DFT (r2SCAN) gives Au2CoGeS4 in Pmn21 (opposite spins on successive (001) layers) a net spin moment of 0.00 μ_B/atom.